Calculated properties

| compound | symmetry | system | functional | remark | result |
|---|---|---|---|---|---|
| otherwise bare Si(001)-(2×1) with one Ge atom immediately beneath the site | - | reaction PH2* → PH* + H* (decomposition of an adsorbed fragment; the group's H moves to a surface Si atom that is two bonds from its site, and its P atom bonds to a surface Si atom that is bonded to its site) at the two atoms of one dimer (Si-PH2 and Si-H), 2.36 nm² cell | RPBE//r2SCAN+rVV10 | r2SCAN+rVV10 missed its lab check on barriers; a bare dimer is flat rather than buckled in some state | activation barrier 0.97 eV; barrier for the reverse reaction 0.75 eV |
| clean tungsten (110) surface | - | methoxo(methyl)bis(methylcyclopentadienyl)hafnium adsorbed on a full inhibitor layer of 3-hexyne (bound by hexyne → C6H9* + ½ H2; 3.4 per nm²), less one molecule per cell,, 1.48 nm² cell | transition-state theory on optB88-vdW//r2SCAN+rVV10 | not checked against measurements; with estimated vibrations | Arrhenius Ea for molecular desorption at 250 °C 1.04 eV; lg(k_des/s⁻¹), molecular desorption, T = 150 °C 6.3; lg(k_des/s⁻¹), molecular desorption, T = 250 °C 8.7; lg(k_des/s⁻¹), molecular desorption, T = 350 °C 10.3 |
| dimerized Si(100)-(2×1) with one terminal Si-H bond per dimer atom | - | etch step (*Si)2SiBr2 + HBr(g) → (*Si)SiBr3 + *SiH (HBr breaking the Si-Si back bond; once the site has reacted with 1 HBr), 1.18 nm² cell | RPBE//r2SCAN+rVV10 | not checked against measurements | initial-state adsorption energy Ead (negative for binding) 0.02 eV; relative energy of the product (separated reactants = 0) -0.15 eV |
| Ce-doped polar orthorhombic HfO2 (Pca2₁) with Ce on 12.5% of cation sites | - | (001) film at +2% biaxial strain, one quasi-random Hf28Ce4O64 cell, single domain, axis 1 the long one and 3 along the polarization as counted from fluorite | DFT-PBEsol | not checked against measurements | effective piezoelectric coefficient d33,f of a clamped film along the film normal -6.59 pm/V |
| Ru(CH₃CH(CH₂)CH₃)F₄* + H* → RuF₄* + CH₃CH(CH₃)CH₃* on the Al-terminated RuAl(100) surface | - | - | rev-vdW-DF2 | this method missed its lab check; the saddle is only one stage's, and another may be higher; a much lower path may exist; DFT didn't follow the whole path | activation barrier with respect to the separately adsorbed reactants 1.16 eV |
| amorphous oxide of In and Ga in the atomic ratio 1:5 | - | Ga atom (bonded to 5 O; 2.27 Å from the defect) at interstitial H (charge -1; as a hydroxyl; nearest metals Ga at 2.3 Å, Ga at 2.4 Å, In at 2.6 Å, Ga at 2.8 Å and Ga at 3.0 Å) | LAK on r2SCAN geometries | such values missed their lab check; a learned potential made the glass; metals trap two of the electrons, and in HSE06 such forms are almost never as stable as charge +1 | ⁷¹Ga quadrupole coupling constant (C_Q) -30.6 MHz |
| gallium phosphide | F-43m, No. 216 | In substituting for Ga at the (110) antiphase boundary, after sliding sideways from the ideal structure, charge 0 | r2SCAN (VASP) | not checked against measurements; the reference site may not be converged | E_seg at the site nearest the fault plane, negative for binding 0.031 eV; segregation energy at the lowest-energy site near the fault (negative = bound) -0.085 eV |
| initially clean Ag(100) after adsorption of 0.8 Br atoms per nm² | - | removal of one surface atom as Ag(g), 1.33 nm² cell | r2SCAN+rVV10 | not checked against measurements; an upper bound | removal energy at the easiest site found, with any ligands taken from the surface 3.58 eV |
| gaseous CuCl(NH3) | - | name: amminechlorocopper | ωB97M-V//ωB97X-D3(BJ) | - | Cl 3p AO contribution to the ionized MO (vertical ionization) 56 %; Cu 3d AO contribution to the ionized MO (vertical ionization) 43 %; √⟨r²⟩ of the orbital emptied upon vertical ionization 1.5 angstrom |
| interstitial O inside the layer in free-standing monolayer 2H-MoTe2 | - | - | rev-vdW-DF2 | not checked against measurements | neutral defect formation energy referenced to O2 gas -0.84 eV |
| hydroxylated monoclinic HfO2(-111), with 2.3 terminal OH and 2.3 bridging OH per nm² | - | etch step HBr(g) → Br (on 1 Hf) + H (on 1 O) (HBr splitting its H-Br bond, starting over Hf and O), 1.31 nm² cell | ωB97M-V//r2SCAN+rVV10 | not checked against measurements | binding energy of the reactant on the surface before reaction (negative if bound) -0.55 eV; energy of reaction, separated reactants to product -1.72 eV |
| amorphous mixed oxide of indium, gallium and zinc in the atomic proportions 1:1:2 | - | O atom (bonded to 2 In and 2 Zn at 1.92 to 2.30 Å), defect-free, quenched sample 6 | r2SCAN with semicore states | such values missed their lab check; a learned potential made the glass | ¹⁷O quadrupolar coupling constant C_Q -2.26 MHz |
| gaseous SiEt2Cl2⁻ | - | doublet, anion of: dichlorodiethylsilane | ωB97X-D3(BJ) | the ion is at best metastable | zero-point energy correction 3.654 eV |
| the gas-phase dissociative ionization e⁻ + Zn(OH)(Me-amd) → Zn(Me-amd) + OH⁺ + 2 e⁻ | - | Me-amd: N,N'-dimethylacetamidinato | PBE0-D3(BJ)//ωB97X-D3(BJ) | not checked against measurements | thermodynamic threshold energy at 0 K 17.06 eV |
| gaseous Cr(acac)3⁺ | - | triplet, cation of: tris(acetylacetonato)chromium | ωB97X-D3(BJ) | a ground state's spin is unsure | minimum Cr–O distance between central atom and ligand 1.905 angstrom; longest Cr–O distance from the central atom to a ligand 2.061 angstrom; θ_min(O–Cr–O) 86 degrees; widest angle at chromium between two Cr–O bonds 177 degrees |
| bare Pt(111) | - | reaction Ru(tmm)(CO)3 → Ru(tmm)(CO)2* + CO* (Ru(tmm)(CO)3 = tricarbonyl(trimethylenemethane)ruthenium), 1.07 nm² cell | rev-vdW-DF2//r2SCAN+rVV10 | r2SCAN+rVV10 missed its lab check on barriers; its electronic state is in doubt | apparent activation energy relative to the separated reactants -2.99 eV |